amorphous SiBCN network in which 8% of the atoms are hydrogen (simulation cell Si$_{28}$B$_{24}$N$_{54}$C$_{8}$H$_{10}$), reaction Si-C + CH3OH → Si-OCH3 + H-C of one molecule with one Si-C bond, after the molecule has cleaved one typical 1.9 Å bond between the attacked Si center with 2 N and 2 C ligands and a leaving C connected to 2 B and 2 Si at 95, 115 and 130 degrees to that bond
functional: r2SCAN+rVV10
remark: the glass is a bond-switching model; other bonds change too; the attacked bond doesn't fully break
Bader charge of the attacked Si: 2.93 e
Bader charge of the leaving C: -2.01 e
Bader charge of the molecule's O: -1.41 e
Bader charge of the transferred H: -0.04 e

Si$_{2}$N$_{2}$O with an amorphous structure, reaction Si-O + CH3OH → Si-OCH3 + H-O of one molecule with one Si-O bond, pre-reactive complex for attack on Si with 3 O and 1 N neighbours, at one 1.63 Å bond chosen for a low-lying transition state, the departing O joined to 2 Si at 122° to the bond
functional: r2SCAN+rVV10
remark: a learned potential made the glass
Bader charge of the attacked Si: 3.22 e
Bader charge of the leaving O: -1.62 e
Bader charge of the molecule's O: -1.32 e
Bader charge of the transferred H: 0.68 e